{"formula": "C13H17BrCl2N2OPtS", "sg": "#2", "xc": "HSE06", "computed smallest direct gap [eV]": 4.82, "bandgap calculated with spin–orbit coupling (SOC) [eV]": 4.70, "computed lowest direct energy gap with spin–orbit effects [eV]": 4.77}
{"formula": "MnGe2Te2F2", "sg": "#115", "xc": "HSE06", "computed smallest direct gap [eV]": 1.81, "bandgap calculated with spin–orbit coupling (SOC) [eV]": 0.66}
{"formula": "Bi2Cu2Al2S3Cl8", "sg": "#176", "xc": "r2SCAN+rVV10", "computed smallest direct gap [eV]": 1.44, "bandgap calculated with spin–orbit coupling (SOC) [eV]": 0.84}
{"formula": "CuMnCl6", "sg": "C2/m", "xc": "r2SCAN+U+rVV10", "computed smallest direct gap [eV]": 0.88}